{"compound": "orthorhombic Mg4YSc3Ir2", "space_group": "Amm2, No. 38", "system": "-0.75% equibiaxial strain in (010)", "method": "PBEsol", "calculated band-gap energy [eV]": 0.00}
{"compound": "rhombohedral Nb2W5", "space_group": "R-3m, No. 166", "system": "(0001) plane strained biaxially by +1%, remaining dimensions unchanged", "method": "r2SCAN", "density of electronic states g(E) within roughly 0.2 eV on either side of the Fermi level [states/eV per atom]": 0.376, "E_strain [meV/atom]": 6.187, "mean in-plane stress σ∥ (positive = tensile) [GPa]": 5.940}
{"compound": "BaYSe2F", "space_group": "P4/mmm", "system": "-3% biaxial strain in the (001) plane, other dimensions held", "method": "PBEsol", "E_strain [meV/atom]": 25.60, "mean in-plane stress σ∥ (positive = tensile) [GPa]": -5.592}
{"compound": "orthorhombic VB4", "space_group": "Immm, No. 71", "method": "MS-PBEl", "E_f [eV atom⁻¹]": -0.28}